Simulation summary

Within transition-state theory on RPBE with PBEsol's prefactor, a single Rh adatom at a B-type step on Rh(111) with Mn in every other edge site (remark: the same calculation in r2SCAN+rVV10 missed its lab check on barriers; the adatom is metastable, as it's lower once it enters or rearranges the surface; the added element's arrangement is assumed) is found to have a single-path hop rate of a step-attached adatom along the step foot at 25 °C of 11000 s⁻¹, a single-path hop rate of a step-attached adatom along the step foot at 100 °C of 460000 s⁻¹, a single-path hop rate of a step-attached adatom along the step foot at 250 °C of 3.3e+07 s⁻¹ and a single-path hop rate of a step-attached adatom along the step foot at 400 °C of 3.6e+08 s⁻¹.

gaseous Ti(C5Me5)(OMe)3 (name: trimethoxo(pentamethylcyclopentadienyl)titanium) was studied in ωB97X-D3(BJ), where its vibrational zero-point energy equals 9.556 eV.

gaseous Mg(NEt2)(OH) (name: (diethylamido)(hydroxo)magnesium) was studied in binary-encounter-Bethe (BEB) theory on Hartree-Fock orbitals with an ωB97M-V threshold (remark: not checked against measurements), where its σ_ion (total, electron impact, 8 eV) equals 0.140 Å², its σ_ion (total, electron impact, 10 eV) equals 0.630 Å², its σ_ion (total, electron impact, 12 eV) equals 1.10 Å², its σ_ion (total, electron impact, 15 eV) equals 2.67 Å², its σ_ion (total, electron impact, 20 eV) equals 6.34 Å² and its σ_ion (total, electron impact, 30 eV) equals 11.8 Å².

the transition state in the aqueous oxidation of the Ge-Si bond of GeH2(SiH3)-SiH3 (a cluster model of SiGe) by peracetic acid with HF (3 further explicit waters, etchant at 1 mol/L, its parts already together, one-step oxidation; at this point: Ge-O forms, Si-O forms, Ge-Si breaks, O-O breaks and 2 H transfers) was studied in ωB97M-V/SMD//B3LYP-D4, where its WBI of the Ge–Si bond to the leaving group equals 0.75, its intrinsic atomic orbital (IAO) charge on the Ge center equals 0.01 e, its net atomic charge of the leaving Si from IAO population analysis equals 0.65 e and its Wiberg bond order of the Ge–O bond being formed equals 0.14.